DFT results

rhombohedral Bi2GeTe4(0001)/orthorhombic Al2TiO5(011) junction; r2SCAN+rVV10; separation work 0.234 J/m²; closest atomic contact across the interface 3.15 angstrom; interfacial dipole -0.195 eV